Computed values

[rSCAN] Mg6CuSb (#38): density of states within about 0.4 eV of the Fermi level = 0.309 states/eV per atom
[LDA] GaAl5As2P4 (#8), Te substituting for P (site 2 of 4), substitution level 1/12: density of states within about 0.4 eV of the Fermi level = 0.221 states/eV per atom
[PBEsol] HfZr5N6 (#12): density of states within about 0.4 eV of the Fermi level = 0.319 states/eV per atom
[LDA] TaPtSe4 (#164): density of states within about 0.4 eV of the Fermi level = 0.349 states/eV per atom
[r2SCAN] Ca4SiGe7 (R3m): density of states within about 0.4 eV of the Fermi level = 0.201 states/eV per atom, energy of mixing from CaSi2 and CaGe2 in the R-3m structure = 3.291 meV/atom
[PBEsol] Mg10InAs (#38): density of states within about 0.4 eV of the Fermi level = 0.401 states/eV per atom
[rVV10] HfPtSe2Te2 (#156), Sb substituting for Te (next to 3 Pt), substitution level 1/8: density of states within about 0.4 eV of the Fermi level = 0.333 states/eV per atom
[rSCAN] RuCoNi2Si8 (P2/m), Zn substituting for Ni (site 2 of 2), 1 in 4: density of states within about 0.4 eV of the Fermi level = 0.250 states/eV per atom